First-principles data

| crystal | space group | system | theory | remark | result | measured |
|---|---|---|---|---|---|---|
| Mo2Cr4Nb | R-3m | - | MACE-MPA-0 (machine-learned potential) | - | formation energy 0.07 eV/atom | - |
| WTiZrTe6 | P-31m | - | DFT-LDA | doubtful: it includes the strain energy of another functional's geometry | relative energy vs. P312 ordering 6.145 meV/atom | - |
| TlLiO | Pmmn | - | AFQMC | - | cohesive energy per atom 3.506 eV/atom | - |
| Cs2KSnOF5 | I4mm | -2.4% uniaxial strain along [110] | DFT-LDA | - | theoretical band gap 2.84 eV | - |
| SnGa2MgN4 | Pmm2 | ε_[010] = -3.6%, uniaxial | r2SCAN meta-GGA | - | elastic strain energy 12.12 meV/atom; uniaxial tensile stress (negative in compression) -8.520 GPa | - |
| MgZn3O4 | Pm | +1.5% uniaxial strain along [001], other dimensions held | DFT (PBEsol) | - | mean nearest-neighbor separation 1.981 angstrom; minimum distance from O to its nearest neighbors 1.971 angstrom; distance from oxygen to the furthest atom in its first coordination sphere 2.001 angstrom | - |
| C4Cl3CoO4Ge | R3 | - | PET-OMat-S+D3(BJ) (machine-learned potential) | - | incompressibility 8 GPa | - |
| Sc2O3 (scandium oxide) | Pbca | - | GW (G₀W₀@r²SCAN) | - | theoretical lowest direct band-gap energy E_dir 6.364 eV | Sc2O3 (cubic, Ia-3): band gap = 6.0 eV |
| CaYB2S6 | R-3 | - | OFR2 | doubtful: the average over energy may be far from the value at the Fermi level itself, and can even change the other way | DOS within ~0.2 eV of E_F 0.712 states/eV per atom | - |
| Cu2BaO2 | I4_1/amd | - | HSE06 hybrid DFT | - | theoretical lowest direct band-gap energy E_dir 2.686 eV | - |
| Mn2NiCo | P-6m2 | - | HSE06 hybrid DFT | - | transverse elastic wave velocity in the polycrystal 3.590 km s⁻¹; Debye temperature from elastic constants 554.3 K | - |
| Pd6RhV | P4/mmm | - | r2SCAN meta-GGA | - | net spin moment 0.00 μB/atom | - |